DFT results

According to DFT (r2SCAN), Al3B4HoO12 [R32] has an electron effective mass m* of 2.90 mₑ. According to r²SCAN+rVV10, As2InKMg [C2/m] has an electron effective mass m* of 0.16 mₑ. According to r²SCAN+rVV10, F4NpO [I4/m] has an electron effective mass m* of 4.20 mₑ. At the r²SCAN+rVV10 level, ErRb2Se4Tb [P2/m] shows an electron effective mass m* of 0.52 mₑ. According to DFT (r2SCAN), Br2CCaN2Yb [Cm] has an electron effective mass m* of 1.40 mₑ. At the DFT (r2SCAN) level, matlockite (ClFPb) shows an electron effective mass m* of 0.45 mₑ. At the r²SCAN+rVV10 level, Cl6IrK3 [P21/c] shows an electron effective mass m* of 2.10 mₑ. At the r²SCAN+rVV10 level, SiSF2 [Pnna] shows an electron effective mass m* of 1.70 mₑ. At the r²SCAN+rVV10 level, BrCl5Cs6 [C2/m] shows an electron effective mass m* of 0.41 mₑ. At the DFT (r2SCAN) level, F6PdTl3 [I4/m] shows an electron effective mass m* of 4.50 mₑ. According to r²SCAN+U, O10UV3 [P-1] has an electron effective mass m* of 5.20 mₑ. According to r²SCAN+rVV10, C8H5ClN4 [P-1] has an electron effective mass m* of 4.20 mₑ. According to DFT (r2SCAN), MnV2Se2S2 [C2/m] has an electron effective mass m* of 1.70 mₑ. At the r²SCAN+rVV10 level, C2H6Cl4STe [P21/c] shows an electron effective mass m* of 1.00 mₑ. According to r²SCAN+U, C2CoNaO6 [R-3] has an electron effective mass m* of 11.00 mₑ. At the DFT (r2SCAN) level, BaFe2OS2 [Pmmn] shows an electron effective mass m* of 6.20 mₑ.